Calculated properties

Task: estimate the GFN1-xTB (tight binding) result for willemite-II Si3N4 (space group I-43d) (+2% uniaxial strain along [001]).
Answer: E_strained − E_unstrained 2.548 meV per atom and tension-positive uniaxial stress 3.974 GPa

Task: estimate the PET-OMAD-S (machine-learned potential) result for ε-Cu3Sn (space group Pmmn) (+1.5% biaxial strain in the (001) plane, other dimensions held).
Answer: E_strained − E_unstrained 4.819 meV per atom and mean in-plane stress σ∥ (positive = tensile) 3.547 GPa

Q: What does PET-MAD-S 1.6 (machine-learned potential) give for ordered Ga₀.₅Al₀.₅N (space group P3m1) (ε_biax = +1% in the (0001) plane)?
A: The E_strained − E_unstrained is 2.895 meV per atom and the mean in-plane stress σ∥ (positive = tensile) is 4.190 GPa.

Task: estimate the Stillinger-Weber (force field) result for Hg₄Zn₂Se₃Te₃ (space group Pm) (ε_biax = +3% in the (100) plane).
Answer: E_strained − E_unstrained 11.95 meV per atom and mean in-plane stress σ∥ (positive = tensile) 2.195 GPa

Q: What does MACE-MPA-0 (machine-learned potential) give for SnSi2Ge3 (space group P3m1) (-1% uniaxial strain along [1-100])?
A: The E_strained − E_unstrained is 0.663 meV per atom and the tension-positive uniaxial stress is -0.876 GPa.

Task: estimate the MACE-MPA-0 (machine-learned potential) result for VMn3O8 (space group Pmmm) (+1.5% biaxial strain in the (010) plane, other dimensions held).
Answer: E_strained − E_unstrained 4.530 meV per atom and mean in-plane stress σ∥ (positive = tensile) 4.631 GPa

Q: What does CHGNet 0.3.0 (machine-learned potential) give for AlCu (space group R-3m) (+1% biaxial strain parallel to (10-10), zero out-of-plane strain)?
A: The E_strained − E_unstrained is 2.733 meV per atom and the mean in-plane stress σ∥ (positive = tensile) is 2.954 GPa.

Q: What does PET-OMat-S (machine-learned potential) give for cupric oxide (space group P4₂/mmc) (ε_biax = +1.5% in the (001) plane)?
A: The E_strained − E_unstrained is 2.870 meV per atom and the mean in-plane stress σ∥ (positive = tensile) is 2.733 GPa.

Task: estimate the PW91 result for cobalt antimony sulfide (space group P2₁3) (ε_biax = -2.4% in the (001) plane).
Answer: E_strained − E_unstrained 18.69 meV per atom and mean in-plane stress σ∥ (positive = tensile) -7.734 GPa

Task: estimate the PET-MAD-S 1.6 (machine-learned potential) result for ordered Sn₀.₂₅Si₀.₂₅Ge₀.₅ (space group R3m) (-0.8% [0001] uniaxial strain).
Answer: E_strained − E_unstrained 0.559 meV per atom and tension-positive uniaxial stress -0.872 GPa

Task: estimate the PET-OMat-S (machine-learned potential) result for Sc₅InN₆ (space group C2/m) (ε_biax = +1% in the (100) plane).
Answer: E_strained − E_unstrained 2.958 meV per atom and mean in-plane stress σ∥ (positive = tensile) 4.005 GPa

Q: What does DFT (PBEsol) give for NaCl-type cesium fluoride (ε_biax = +1% in the (001) plane)?
A: The E_strained − E_unstrained is 0.794 meV per atom and the mean in-plane stress σ∥ (positive = tensile) is 0.499 GPa.

Q: What does SevenNet-l3i5 (machine-learned potential) give for CuGa₂Al₃O₈ (space group Cm) (+3.38% shear, axes [001] and [010])?
A: The E_strained − E_unstrained is 1.949 meV per atom and the shear stress is 2.030 GPa.

Task: estimate the PET-OMAD-S (machine-learned potential) result for InGa2SbBi2 (space group P3m1) (-0.75% biaxial strain in the (0001) plane).
Answer: E_strained − E_unstrained 0.952 meV per atom and mean in-plane stress σ∥ (positive = tensile) -0.631 GPa

Task: estimate the PET-OMat-S (machine-learned potential) result for Mn₃Fe₃Ni₄ (space group P4/mmm) (uniaxially strained by +3.6% along [110], zero transverse strain).
Answer: E_strained − E_unstrained 6.089 meV per atom and tension-positive uniaxial stress 4.335 GPa

Task: estimate the PET-MAD-S 1.6 (machine-learned potential) result for ilmenite-type magnesium metagermanate (+1.5% [11-20] uniaxial strain).
Answer: E_strained − E_unstrained 2.039 meV per atom and tension-positive uniaxial stress 4.518 GPa

Q: What does DFT (PBE) give for ordered InP₀.₂As₀.₄Sb₀.₄ (space group R3m) (+2% biaxial strain parallel to (0001), zero out-of-plane strain)?
A: The E_strained − E_unstrained is 7.880 meV per atom and the mean in-plane stress σ∥ (positive = tensile) is 1.915 GPa.

Q: What does r2SCAN+rVV10 give for WSTe (space group R3m) (ε_biax = -0.5% in the (0001) plane)?
A: The E_strained − E_unstrained is 0.776 meV per atom and the mean in-plane stress σ∥ (positive = tensile) is -1.127 GPa.

Task: estimate the DFT (LDA) result for LiBe₂SiGe (space group P4/nmm) (-1.5% biaxial strain parallel to (001), zero out-of-plane strain).
Answer: E_strained − E_unstrained 3.939 meV per atom and mean in-plane stress σ∥ (positive = tensile) -3.111 GPa

Q: What does DFT (PBEsol) give for MgGaAlO4 (space group Imma) (-1.6% uniaxial strain along [100])?
A: The E_strained − E_unstrained is 2.181 meV per atom and the tension-positive uniaxial stress is -4.117 GPa.

Task: estimate the MACE-MPA-0+D3(BJ) (machine-learned potential) result for SnSSe (space group P2/m) (uniaxially strained by +3% along [001], zero transverse strain).
Answer: E_strained − E_unstrained 7.219 meV per atom and tension-positive uniaxial stress 3.098 GPa

Q: What does GFN1-xTB (tight binding) give for ordered Al₀.₇₅Ga₀.₂₅P (space group Cm) (+3.6% [010] uniaxial strain)?
A: The E_strained − E_unstrained is 8.128 meV per atom and the tension-positive uniaxial stress is 3.249 GPa.

Q: What does PBE+D3(BJ) give for rock-salt barium telluride (uniaxially strained by -4.5% along [111], zero transverse strain)?
A: The E_strained − E_unstrained is 12.90 meV per atom and the tension-positive uniaxial stress is -2.108 GPa.

Q: What does DFT (PBE) give for ordered Mg₀.₇₅Zn₀.₂₅O (space group Cmmm) (-2.4% [010] uniaxial strain)?
A: The E_strained − E_unstrained is 3.647 meV per atom and the tension-positive uniaxial stress is -5.043 GPa.

Task: estimate the MACE-MPA-0 (machine-learned potential) result for Pt5NiGe3Si (space group Amm2) (-1% uniaxial strain along [100]).
Answer: E_strained − E_unstrained 1.029 meV per atom and tension-positive uniaxial stress -2.115 GPa

Task: estimate the DFT (r2SCAN) result for aluminum arsenide (ε_biax = -3% in the (001) plane).
Answer: E_strained − E_unstrained 16.41 meV per atom and mean in-plane stress σ∥ (positive = tensile) -3.951 GPa

Q: What does Tersoff (force field) give for ordered Ge₀.₈₁₂₅Si₀.₁₈₇₅ (space group Cm) (-1% [010] uniaxial strain)?
A: The E_strained − E_unstrained is 1.008 meV per atom and the tension-positive uniaxial stress is -1.441 GPa.

Task: estimate the DFT (PBEsol) result for SrTiO3 (space group P4mm) (-0.8% biaxial strain in the (001) plane).
Answer: E_strained − E_unstrained 1.676 meV per atom and mean in-plane stress σ∥ (positive = tensile) -2.819 GPa

Q: What does PET-OMat-S (machine-learned potential) give for TaNb₅N₆ (space group Pmm2) (ε_biax = -0.5% in the (100) plane)?
A: The E_strained − E_unstrained is 1.302 meV per atom and the mean in-plane stress σ∥ (positive = tensile) is -3.747 GPa.

Task: estimate the PET-OMat-S (machine-learned potential) result for CuMnSb (space group I-4m2) (-4.5% [100] uniaxial strain).
Answer: E_strained − E_unstrained 8.924 meV per atom and tension-positive uniaxial stress -3.214 GPa

Q: What does rVV10 give for Si₂CGe (space group Cm) (ε_biax = -1.5% in the (001) plane) (remark: doubtful)?
A: The E_strained − E_unstrained is 1.778 meV per atom.

Q: What does SevenNet-l3i5 (machine-learned potential) give for Ru₇Co (space group Pmmm) (ε_biax = +2.4% in the (001) plane)?
A: The E_strained − E_unstrained is 21.22 meV per atom and the mean in-plane stress σ∥ (positive = tensile) is 10.20 GPa.